Simulation summary

At the r2SCAN level, TiMn4Mo (F-43m) shows an aggregate compressional wave velocity VP of 6.735 km s⁻¹, an aggregate shear-wave velocity VS of 3.111 km s⁻¹ and an elastic Debye temperature θD of 452.7 K. At the r2SCAN level, B2 FeAl (biaxial ε∥ = +1.6%, (111) plane) (remark: doubtful: the cell's symmetry or starting geometry may have kept it from a lower structure) shows a magnetization M of 1.1 μ_B/atom. According to PBEsol, BaSrY2O5 (P-1) has a volume per atom of 16 Å³/atom. According to PBEsol, HgMn3Se3Te (P3m1) (remark: not the ground state) has a volume per atom of 27 Å³/atom. According to PBEsol+SOC, Co4NiSi5 (P4/m) has an electronic density of states near the Fermi level (within about 0.2 eV) of 0.586 states/eV per atom, a largest on-site spin moment of 0.138 Bohr magnetons and a maximum absolute site-resolved orbital moment m_orb of 0.002 Bohr magnetons. At the BEEF-vdW level, RaPtCl6 (R-3m) shows a ΔHf of -1.4 eV atom⁻¹. According to MACE-MPA-0 (machine-learned potential), LuZrFeGe2 (C2/m) has a volume per atom of 18 Å³/atom. At the HSE06 level, NaSnTe2 (I4/mcm) (remark: doubtful: it includes the strain energy of another functional's geometry) shows a ΔHf of -0.5 eV atom⁻¹. At the SevenNet-0 (machine-learned potential) level, Ti3Ru2NiGa2Al (Amm2) (remark: without LO-TO splitting) shows a highest optical phonon frequency at Γ of 287 cm^-1. According to PBEsol, Ge5SiC4 (Cm) has a volume per atom of 14 Å³/atom. At the r2SCAN level, Au4AgCuAl2 (R-3m) (+4.5% shear, axes [11-20] and [1-100]) shows an average nearest-neighbor distance ⟨dNN⟩ of 2.652 Å, a shortest Cu–neighbor distance in the first coordination shell of 2.618 Å and a longest Cu bond length in the first coordination shell of 2.751 Å. At the MS1 level, Zn2In2N2SO (Pm) shows a volume per atom of 16 Å³/atom.